DFT results

AlB4P3As2 [R3m] (at 3 GPa) was studied in PBEsol, where its minimum optical phonon frequency ω_min at the Γ point (imaginary modes negative) equals 79.99 cm⁻¹. Within r2SCAN, Cs₃F₂Br [P3̄m1] (-3% equibiaxial strain in (101̄0)) is found to have a minimum optical phonon frequency ω_min at the Γ point (imaginary modes negative) of 42.98 cm⁻¹, an average high-frequency dielectric constant of 2.469 and an orientationally averaged refractive index in the long-wavelength limit of 1.571. Within PBEsol, BaCaAu₂Ag₂ [P3̄m1] is found to have a minimum optical phonon frequency ω_min at the Γ point (imaginary modes negative) of 48.87 cm⁻¹, a ρph(300 K) in the ab plane of 11.25 μΩ-cm, a c-axis ρe-ph at 300 K of 35.92 μΩ-cm, an electron-phonon mass enhancement parameter λ of 0.216 and an electron mean free path λ (300 K) of 15.16 nm. InAl₃AsP₃ [Amm2] was studied in PBEsol+SOC, where its minimum optical phonon frequency ω_min at the Γ point (imaginary modes negative) equals 52.84 cm⁻¹. Al2RuCu [Fm-3m] was studied in r2SCAN, where its minimum optical phonon frequency ω_min at the Γ point (imaginary modes negative) equals 161.7 cm⁻¹, its electron-phonon mass enhancement parameter λ equals 0.356 and its electron mean free path λ (300 K) equals 9.712 nm. NaIF [I4/mmm] was studied in PBEsol, where its minimum optical phonon frequency ω_min at the Γ point (imaginary modes negative) equals -102.6 cm⁻¹. C40 TaSi2 [P6222] (at 10 GPa) was studied in r2SCAN, where its minimum optical phonon frequency ω_min at the Γ point (imaginary modes negative) equals 114.4 cm⁻¹. Within PET-MAD-S 1.6 (machine-learned potential), TaNbMo₆ [P4/mmm] (+2% equibiaxial strain in (100)) is found to have a minimum optical phonon frequency ω_min at the Γ point (imaginary modes negative) of 104.3 cm⁻¹. In₂S [C2/m] was studied in PBEsol, where its minimum optical phonon frequency ω_min at the Γ point (imaginary modes negative) equals 35.45 cm⁻¹. CV2 [P-3m1] (+2.4% uniaxial strain along [11-20]) was studied in LDA (remark: doubtful: the cells may differ in a second way, such as a distortion that only some of them made, so their differences needn't come from the stated change), where its minimum optical phonon frequency ω_min at the Γ point (imaginary modes negative) equals 259.2 cm⁻¹. ScZrRuFe [F4̄3m] (-1.5% equibiaxial strain in (001)) was studied in r2SCAN, where its minimum optical phonon frequency ω_min at the Γ point (imaginary modes negative) equals 191.2 cm⁻¹. RhSn₂ [Fm3̄m] (-2% equibiaxial strain in (001)) was studied in r2SCAN, where its minimum optical phonon frequency ω_min at the Γ point (imaginary modes negative) equals 131.9 cm⁻¹. Ag₂PbCl₄ [C2/m] was studied in PBEsol, where its minimum optical phonon frequency ω_min at the Γ point (imaginary modes negative) equals 23.77 cm⁻¹, its average high-frequency dielectric constant equals 4.360 and its orientationally averaged refractive index in the long-wavelength limit equals 2.088. Within PET-OMat-S (machine-learned potential), BaCuAl₃ [I4mm] is found to have a minimum optical phonon frequency ω_min at the Γ point (imaginary modes negative) of 95.56 cm⁻¹. MgRh5 [R32] (at 3 GPa) was studied in r2SCAN, where its minimum optical phonon frequency ω_min at the Γ point (imaginary modes negative) equals 108.5 cm⁻¹. Within r2SCAN, RbF₂ [I4/mmm] is found to have a minimum optical phonon frequency ω_min at the Γ point (imaginary modes negative) of 96.44 cm⁻¹.